DFT results

Ga_P[0] in 3C-gallium phosphide (simulation box of 32 atoms) was studied in PBE+D3(BJ) (remark: doubtful: the moment doesn't fit the electron count, so bands are partly filled on this k-mesh), where its total magnetic moment per cell equals 0.884 μB and its max. atomic spin moment ms equals 0.142 μB. Within HSE06 hybrid DFT, Mn_Zn (site 1 of 3) in ordered Mg0.25Zn0.75O (Cm) (doped at 1 in 12, biaxially strained by -2.4% in the (11-20) plane) is found to have a total magnetic moment per cell of 5 μB and a max. atomic spin moment ms of 3.966 μB.